Calculated properties

| compound | space group | method | optical reflectivity R at 450 nm [%] | optical reflectivity R at 550 nm [%] | optical reflectivity R at 633 nm [%] | optical reflectivity R at 650 nm [%] |
|---|---|---|---|---|---|---|
| Ca$_{2}$NiRh | R3m | r2SCAN+rVV10 | 54 | 47 | 44 | 43 |
| MgAuZnGa | R3m | DFT-r2SCAN | 57 | 61 | 64 | 65 |
| Ca$_{4}$Sn$_{5}$Ge$_{2}$ | P2/m | DFT-r2SCAN | 52 | 48 | 54 | 55 |
| Cr2B | C2/m | DFT-r2SCAN | 59 | 59 | 59 | 59 |
| Sc$_{3}$Mg$_{2}$Ga$_{4}$ | C2/m | DFT-r2SCAN | 48 | 51 | 53 | 53 |
| Y$_{2}$Ir$_{2}$Al | Immm | DFT-r2SCAN | 42 | 43 | 50 | 51 |
| Ti2CuZn | Fm-3m | DFT-r2SCAN | 48 | 51 | 49 | 49 |
| La3AgAl3Ge2 | P-62m | DFT-r2SCAN | 55 | 59 | 56 | 57 |